DFT results

ωB97X-D3(BJ) gives the reactant complex of the gas-phase ligand exchange CoCl2 + Si2H6 → CoHCl + SiH3SiH2Cl (quartet) a net spin population on the first reactant's atoms of 2.88.

ωB97X-D3(BJ) predicts that the transition state of the gas-phase reaction HfCp2Cl2 + Si(OSiH3)3 → HfCp2Cl + SiCl(OSiH3)3 (doublet path; second reactant: a molecular model of an E′ centre, which is a threefold Si with an unpaired electron; surface modeled: silica) has a net spin population on the first reactant's atoms of 0.47.

ωB97X-D3(BJ) gives the reactant complex of the gas-phase oxidative addition Rh(MeCp) + SiHCl3 → RhH(SiCl3)(MeCp) (triplet) a net spin population on the first reactant's atoms of 1.85.